formula	symmetry	case	theory	result
Sn2W2S7Se	Cm, #8	neutral S monovacancy (site 2 of 5), 36 atoms per supercell	DFT (r2SCAN)	mean outward displacement of first-shell atoms from the defect site 0.234 Å; max. displacement of host atoms 0.367 Å
W2SrBaO8	I-4m2, #119	neutral O monovacancy (site 2 of 2), 36 atoms per supercell	hybrid DFT (HSE06)	mean outward displacement of first-shell atoms from the defect site 0.242 Å; max. displacement of host atoms 0.344 Å
ReTaSi	P31m, #157	neutral antisite Re on the Si sublattice (6-fold site), 27 atoms per supercell	DFT (r2SCAN)	mean outward displacement of first-shell atoms from the defect site 0.134 Å; max. displacement of host atoms 0.219 Å
Sn6MgCa	P4/mmm, #123	neutral antisite Ca on the Mg sublattice, 32 atoms per supercell	DFT (r2SCAN)	mean outward displacement of first-shell atoms from the defect site 0.068 Å; max. displacement of host atoms 0.075 Å
Cs2MgI4	I4/mmm	neutral Cs vacancy, 35-atom cell	DFT (r2SCAN)	mean outward displacement of first-shell atoms from the defect site 0.066 Å; max. displacement of host atoms 0.202 Å
Bi3InTe4	I4/mmm, #139	neutral Te monovacancy (next to 4 Bi and 2 In), 40 atoms per supercell	DFT (r2SCAN)	mean outward displacement of first-shell atoms from the defect site -0.745 Å; max. displacement of host atoms 1.087 Å
InSc2S4	I4_1/amd, #141	neutral S monovacancy, 28 atoms per supercell	DFT (r2SCAN)	mean outward displacement of first-shell atoms from the defect site -0.020 Å; max. displacement of host atoms 0.738 Å
Au3BaSi	R3, #146	neutral Au monovacancy, 35 atoms per supercell	DFT-PBEsol	mean outward displacement of first-shell atoms from the defect site 0.148 Å; max. displacement of host atoms 0.583 Å
Ga2Cu3Au6	P-1, #2	neutral antisite Au on the Ga sublattice, 33 atoms per supercell	DFT (r2SCAN)	mean outward displacement of first-shell atoms from the defect site 0.052 Å; max. displacement of host atoms 0.365 Å
Ta3Ti5C4	R3m, #160	neutral C monovacancy (next to 2 Ta and 4 Ti), 24 atoms per supercell	DFT (r2SCAN)	mean outward displacement of first-shell atoms from the defect site 0.028 Å; max. displacement of host atoms 0.075 Å
BiScS2	P1, #1	neutral S monovacancy (site 2 of 4), 32 atoms per supercell	DFT (r2SCAN)	mean outward displacement of first-shell atoms from the defect site 0.170 Å
Sn3Cu2Au	R-3c, #167	neutral Cu monovacancy, 24 atoms per supercell	DFT (r2SCAN)	mean outward displacement of first-shell atoms from the defect site -0.057 Å; max. displacement of host atoms 0.114 Å
CsAgAu2Se2	C2/m	neutral Au-on-Cs antisite, 36-atom cell	DFT (r2SCAN)	mean outward displacement of first-shell atoms from the defect site -0.205 Å; max. displacement of host atoms 1.252 Å
Ga3InPAs3	R3m, #160	neutral antisite P on the Ga sublattice (site 2 of 3), 32 atoms per supercell	DFT (r2SCAN)	mean outward displacement of first-shell atoms from the defect site -0.007 Å; max. displacement of host atoms 0.117 Å
ordered Sc3.5Ga1.5N	Cmmm, #65	neutral Ga monovacancy (next to 2 Ga and 10 Sc), 24 atoms per supercell	DFT (r2SCAN)	mean outward displacement of first-shell atoms from the defect site -0.042 Å; max. displacement of host atoms 0.756 Å
Al2Ga5Sb7	P1, #1	neutral Sb monovacancy (site 1 of 4), 28 atoms per supercell	DFT-PBEsol	mean outward displacement of first-shell atoms from the defect site -0.557 Å; max. displacement of host atoms 0.762 Å
H4MnPO5F	P-1, #2	neutral H monovacancy (site 2 of 4), 24 atoms per supercell	r²SCAN+rVV10	mean outward displacement of first-shell atoms from the defect site 0.036 Å; max. displacement of host atoms 0.906 Å
SrCa3Zn	Cm	neutral Ca vacancy (site 3 of 6), 30-atom cell	DFT (r2SCAN)	mean outward displacement of first-shell atoms from the defect site 0.304 Å; max. displacement of host atoms 0.312 Å
GaPd2Mn	P4/mmm, #123	neutral antisite Pd on the Ga sublattice, 32 atoms per supercell	DFT-PBEsol	mean outward displacement of first-shell atoms from the defect site 0.008 Å; max. displacement of host atoms 0.093 Å
BiIn4Te3	I4/mmm, #139	neutral Te monovacancy (site 2 of 2), 32 atoms per supercell	DFT (r2SCAN)	mean outward displacement of first-shell atoms from the defect site 0.049 Å; max. displacement of host atoms 0.064 Å
CuRh	I4_1/amd, #141	neutral antisite Rh on the Cu sublattice, 32 atoms per supercell	DFT (r2SCAN)	mean outward displacement of first-shell atoms from the defect site 0.015 Å; max. displacement of host atoms 0.025 Å
Ba2CuGa7	P4mm	neutral Ba vacancy (next to 4 Cu and 12 Ga), 30-atom cell	DFT (r2SCAN)	mean outward displacement of first-shell atoms from the defect site -0.082 Å; max. displacement of host atoms 0.183 Å
Pb7SeTe6	I4/mmm	neutral Te vacancy (site 3 of 3), 28-atom cell	DFT (r2SCAN)	mean outward displacement of first-shell atoms from the defect site -0.080 Å; max. displacement of host atoms 0.692 Å
AlIn4ScN6	C2, #5	neutral antisite Al on the In sublattice (site 4 of 4), 36 atoms per supercell	DFT (r2SCAN)	mean outward displacement of first-shell atoms from the defect site -0.210 Å; max. displacement of host atoms 0.217 Å